compound	space group	system	method	surface energy per unit area [J/m²]
AcPd$_{2}$Al (10$\bar{1}$4)	R$\bar{3}$m	-	r²SCAN	0.94
RhCuGa2	Cmme	(100) surface	r²SCAN	1.40